Calculated properties

GGA-PBE run on B2 MnHg, -1.5% biaxial strain in the (111) plane finished: cell length a = 3.287 Å, density ρ = 11.96 g/cc, mean nearest-neighbour (NN) spacing = 2.831 Å, shortest Mn–neighbor distance in the first coordination shell = 2.831 Å, d_max from Mn to its first coordination shell = 2.893 Å, (111) out-of-plane strain = 0.953 %; vs experiment: unstrained MnHg (α, CsCl type, Pm-3m): a = 3.318 Å